DFT-HSE06 gives the (100) surface of NaCoF3 in Pnma (8.4 Å film) (remark: not the ground state) a surface energy per unit area of 0.53 J/m2.
DFT-HSE06 gives a (110)-oriented surface of Bi2CaIn3 in C2/c (film 11.2 angstroms in thickness) (remark: doubtful: it includes the strain energy of another functional's geometry) a surface energy per unit area of 0.27 J/m2.
optPBE-vdW predicts that the (11-20) surface of Ti4N3 in R-3m (5.9 Å film) (remark: doubtful: it includes the strain energy of another functional's geometry) has a surface energy per unit area of 2.77 J/m2.
DFT-r2SCAN predicts that the (110) surface of MgScRhPd in F-43m (11.2 Å film) has a surface energy per unit area of 1.47 J/m2.
DFT-r2SCAN gives a (110)-oriented surface of AgPd2Sb in Fm-3m (film 11.4 angstroms in thickness) a surface energy per unit area of 0.85 J/m2.
vdW-DF3-opt1 predicts that a (100)-oriented surface of CuSeY2 in Cmcm (film 11.6 angstroms in thickness) (remark: doubtful: it includes the strain energy of another functional's geometry) has a surface energy per unit area of 1.35 J/m2.
DFT-HSE06 predicts that a (001)-oriented surface of Al12V in Im-3 (film 3.8 angstroms in thickness) (remark: doubtful: it includes the strain energy of another functional's geometry) has a surface energy per unit area of 1.12 J/m2.
r2SCAN+rVV10 predicts that a (001)-oriented surface of potassium dithiomolybdate in C2/c (film 8.2 angstroms in thickness) has a surface energy per unit area of 0.26 J/m2.
r2SCAN+SOC gives a (0001)-oriented surface of AuIn8Pd6 in R-3 (film 11.0 angstroms in thickness) (remark: doubtful: it includes the strain energy of another functional's geometry) a surface energy per unit area of 0.92 J/m2.
N12 predicts that a (100)-oriented surface of Cu2Sc2Sn in P4/mbm (film 3.5 angstroms in thickness) has a surface energy per unit area of 1.52 J/m2.
DFT-r2SCAN predicts that a (11-20)-oriented surface of Al6CuPt3 in P3m1 (film 6.3 angstroms in thickness) has a surface energy per unit area of 1.49 J/m2.
DFT-HSE06 gives a (010)-oriented surface of AsP5Y6 in C2/m (film 11.9 angstroms in thickness) (remark: doubtful: it includes the strain energy of another functional's geometry) a surface energy per unit area of 1.60 J/m2.
DFT-HSE06 gives the (100) surface of Cu2GeS3 in Cmc21 (11.0 Å film) a surface energy per unit area of 0.18 J/m2.
DFT-PBEsol predicts that the (0001) surface of Mg2CoSn in P63/mmc (8.6 Å film) has a surface energy per unit area of 0.92 J/m2.
LAK predicts that a (110)-oriented surface of niobium mononitride in I41md (film 4.1 angstroms in thickness) (remark: doubtful: it includes the strain energy of another functional's geometry) has a surface energy per unit area of 2.49 J/m2.
MACE-MPA-0 (machine-learned potential) gives the (010) surface of Hf2ZrTiN2 in Amm2 (15.0 Å film) a surface energy per unit area of 2.00 J/m2.